Calculated properties

1. PtZrF₆ (space group R3̄, No. 148): SevenNet-0 (machine-learned potential) (remark: doubtful: it relaxed to a cell whose proportions differ from the given one's by over 8%) second-order elastic constant C44 15.00 GPa, νH 0.279, aggregate compressional wave velocity VP 2.564 km s⁻¹, polycrystalline transverse sound velocity 1.420 km s⁻¹, elastic-constant Debye temperature TD 187.1 K
2. BaMg₂Zn₂ (space group I4/mmm, No. 139): PET-MAD-S 1.6 (machine-learned potential) second-order elastic constant C44 21.73 GPa, νH 0.332
3. MgCaScIn (space group F4̄3m, No. 216): GGA-PBEsol second-order elastic constant C44 49.43 GPa, free-carrier plasma energy averaged over all directions 2.445 eV, ρ0λ averaged over transport directions 27.27 10⁻¹⁶ Ω m², νH 0.234, aggregate compressional wave velocity VP 4.827 km s⁻¹, polycrystalline transverse sound velocity 2.843 km s⁻¹
4. Ta₃N₂S (space group P6₃/mmc, No. 194): MACE-MPA-0 (machine-learned potential) second-order elastic constant C44 130.7 GPa, νH 0.378, aggregate compressional wave velocity VP 5.589 km s⁻¹, polycrystalline transverse sound velocity 2.479 km s⁻¹, elastic-constant Debye temperature TD 362.2 K
5. Li₃BiS₄ (space group I4̄2m, No. 121): PET-MAD-S 1.6 (machine-learned potential) second-order elastic constant C44 20.13 GPa, highest Γ-point phonon frequency of the simulation cell 380.9 1/cm, νH 0.312, aggregate compressional wave velocity VP 3.797 km s⁻¹, polycrystalline transverse sound velocity 1.985 km s⁻¹, elastic-constant Debye temperature TD 234.1 K
6. ZrMoN (space group P4/nmm, No. 129): PET-MAD-S 1.6 (machine-learned potential) second-order elastic constant C44 118.0 GPa, νH 0.260, aggregate compressional wave velocity VP 7.047 km s⁻¹, polycrystalline transverse sound velocity 4.012 km s⁻¹, elastic-constant Debye temperature TD 557.8 K
7. Pd3Al (space group P63/mmc): EAM (force field) second-order elastic constant C44 27.52 GPa, νH 0.375, aggregate compressional wave velocity VP 4.604 km s⁻¹, polycrystalline transverse sound velocity 2.058 km s⁻¹, elastic-constant Debye temperature TD 278.5 K
8. ZrIn2Ga (space group I4/mmm): PET-MAD-S 1.6 (machine-learned potential) second-order elastic constant C44 53.97 GPa, νH 0.239, aggregate compressional wave velocity VP 4.359 km s⁻¹, polycrystalline transverse sound velocity 2.551 km s⁻¹, elastic-constant Debye temperature TD 308.0 K
9. rhombohedral BiAlO3 (space group R3c): GGA-PBEsol second-order elastic constant C44 71.79 GPa, νH 0.257, aggregate compressional wave velocity VP 5.407 km s⁻¹, polycrystalline transverse sound velocity 3.091 km s⁻¹, elastic-constant Debye temperature TD 459.9 K
10. Ti₃Ni₂Zn₃ (space group P6̄2m, No. 189): MACE-MPA-0 (machine-learned potential) second-order elastic constant C44 53.86 GPa, νH 0.327, aggregate compressional wave velocity VP 5.198 km s⁻¹, polycrystalline transverse sound velocity 2.635 km s⁻¹, elastic-constant Debye temperature TD 359.6 K
11. Cd5SSe2Te2 (space group R3m): PET-OMAD-S (machine-learned potential) second-order elastic constant C44 32.04 GPa, νH 0.329, aggregate compressional wave velocity VP 3.639 km s⁻¹, polycrystalline transverse sound velocity 1.838 km s⁻¹, elastic-constant Debye temperature TD 213.9 K
12. Cd₂HgSSe₂ (space group P3m1, No. 156): PBEsol+D3(BJ) second-order elastic constant C44 11.15 GPa, νH 0.395, aggregate compressional wave velocity VP 3.485 km s⁻¹, polycrystalline transverse sound velocity 1.451 km s⁻¹, elastic-constant Debye temperature TD 162.9 K
13. scheelite-type CaSeO₄: GGA-PBEsol second-order elastic constant C44 38.41 GPa, highest Γ-point phonon frequency of the simulation cell 831.2 1/cm, νH 0.293, aggregate compressional wave velocity VP 5.834 km s⁻¹, polycrystalline transverse sound velocity 3.154 km s⁻¹, elastic-constant Debye temperature TD 453.6 K
14. Y₂AsO₂ (space group I4/mmm, No. 139): SevenNet-l3i5 (machine-learned potential) second-order elastic constant C44 8.12 GPa, νH 0.339, aggregate compressional wave velocity VP 4.440 km s⁻¹, polycrystalline transverse sound velocity 2.192 km s⁻¹, elastic-constant Debye temperature TD 276.0 K
15. Sc₃In₂GaN₆ (space group P3m1, No. 156): PET-OMat-S (machine-learned potential) second-order elastic constant C44 51.01 GPa, νH 0.328, aggregate compressional wave velocity VP 6.375 km s⁻¹, polycrystalline transverse sound velocity 3.223 km s⁻¹, elastic-constant Debye temperature TD 440.0 K
16. MgScSe₂ (space group R3̄m, No. 166): PET-OMat-S (machine-learned potential) second-order elastic constant C44 46.68 GPa, νH 0.263, aggregate compressional wave velocity VP 5.151 km s⁻¹, polycrystalline transverse sound velocity 2.922 km s⁻¹, elastic-constant Debye temperature TD 351.7 K